Simulation summary

formula & space group & case & method & remark & magnetic moment per atom [μB/atom] \\
\hline
Pu$_{2}$Pt & Pnma & (0 0 1) slab, 4.6 Å film & PBEsol+SOC & - & 3.5 \\
TiVCoAl & - & (110)-oriented film, about 8 Å thick, with Zn for the outermost Al & r²SCAN & doubtful & 0.4 \\
Hf2Co6B & - & (111) film, about 9 Å thick (on the ordered crystal's own axes) & HSE & - & 0.7 \\
CsKOs2F12 & R-3m & - & mBJ & - & 0.4 \\
Li2RuSnO6(100) slab & Pnn2 & 7.4 Å film & GGA-PBEsol & - & 0.1 \\
Mn2Co & I41/amd & (001) surface, 5.2 Å film & GGA-PBEsol & not the ground state; doubtful: the cells may be in different spin or electronic states, so their differences needn't come from the stated change & 0.4 \\
IrCo2Ni & P-6m2 & (11-20) surface, 5.2 Å film & r²SCAN+rVV10 & - & 1.4 \\
Co$_{5}$PtNi$_{2}$ & Cm & - & HSE & - & 1.5 \\
UPt & Cmcm & (001) surface, 7.9 Å film & GGA-PBEsol & - & 0.7 \\
TaMn$_{2}$B$_{4}$ & Immm & (0 1 0) slab, 4.7 Å film & GGA-PBEsol & - & 0.5 \\
RuCo2Ag & P3m1 & (11-20) surface, 7.9 Å film & r²SCAN+rVV10 & - & 1.2 \\
Nb$_{2}$MoCo & Fm$\bar{3}$m & (1 1 0) slab, 4.4 Å film & HISS & - & 0.4 \\